Simulation summary

HfO<sub>7</sub>SiY<sub>2</sub> (space group Cm) (uniaxial [001] strain of -0.5%) was studied in DFT (LDA), where its calculated bandgap equals 4.60 eV.
Within hybrid DFT (HSE06), ordered Ga<sub>0.5</sub>Al<sub>0.5</sub>N (space group P3m1) is found to have a calculated bandgap of 4.11 eV.
HfSiO<sub>4</sub> (hafnium(IV) silicate) (space group F-43m) (ε<sub>biax</sub> = -2.4% in the (001) plane) was studied in DFT-PBEsol, where its calculated bandgap equals 4.75 eV. Experimentally, unstrained HfSiO4 (amorphous) has a band gap of 6.0 eV.
Within DFT (r2SCAN), Cu<sub>2</sub>Sc (space group I4/mmm) (under 10 GPa) is found to have a calculated bandgap of 0.00 eV.